How well do first-principles methods describe W2Os (P42/mnm)?

Band gap: calculated: r²SCAN 0.00 eV | expt.: 0 eV (D8_b (FeCr type), a metal, no gap)